{"formula": "MoNbN2", "sg": "Pmc21", "xc": "r2SCAN+D3(BJ)+SOC", "atomic volume [Å3/atom]": 10.3}
{"formula": "SrPdAu4", "sg": "F-43m", "xc": "DFT (r2SCAN)", "cell parameter a [Å]": 7.838, "theoretical density [g/cc]": 13.55, "average nearest-neighbor distance ⟨dNN⟩ [Å]": 2.922}
{"formula": "rhodium(III) bromide", "sg": "C2/m", "xc": "rVV10", "atomic volume [Å3/atom]": 26.6}
{"formula": "Bi2ZnCaBa", "sg": "Cmc21", "case": "+1.5% biaxial strain in the (001) plane, other dimensions held", "xc": "vdW-DF3-opt2", "strain energy per atom [meV per atom]": 3.315, "average in-plane stress (tensile positive) [GPa]": 1.383}
{"formula": "Mo2CaO4", "sg": "I41/amd", "case": "+1.2% uniaxial strain along [100]", "xc": "hybrid DFT (HSE06)", "lowest Γ-point phonon frequency excluding acoustic modes (imaginary reported as negative) [cm⁻¹]": -119.0}
{"formula": "AgRb4H5", "sg": "R-3m", "xc": "r2SCAN+D3(BJ)-ATM", "electron band mass [m_e]": 0.52}
{"formula": "ScK2RbCl6", "sg": "R-3", "case": "+1.5% uniaxial strain along [11-20]", "xc": "DFT (PBEsol)", "strain energy per atom [meV per atom]": 0.400, "uniaxial stress (+ tensile, − compressive) [GPa]": 0.277}
{"formula": "RbNaAuBi", "sg": "Ama2", "xc": "DFT (PBEsol)", "remark": "doubtful", "average electronic part of the relative permittivity": 11.88, "static refractive index n(0) averaged over directions": 3.446}